Computed values

HSE06 gives KMg2BiSe (P2/m) a computed least direct gap of 1.24 eV.
HSE06 predicts that Zn<sub>2</sub>GeCl<sub>6</sub> (Pna2<sub>1</sub>, No. 33) has a computed least direct gap of 5.23 eV, a density of 2.28 g/cm³ and an energy above competing phases of 43 meV/atom.
HSE06 predicts that ordered CdSe<sub>0.25</sub>S<sub>0.75</sub> (R3m, No. 160) has a computed least direct gap of 1.71 eV.
r2SCANh gives Zn<sub>3</sub>Ti<sub>4</sub>Mo<sub>3</sub>O<sub>20</sub> (P2/c, No. 13) a computed least direct gap of 3.62 eV, a computed band gap with spin-orbit coupling of 3.62 eV, a density of 5.22 g/cm³ and an energy above competing phases of 6 meV/atom.